Computed values

Within GW (G₀W₀@r²SCAN), BeCd6Te7 (beryllium cadmium telluride) [R3] is found to have a computed smallest direct gap of 1.962 eV.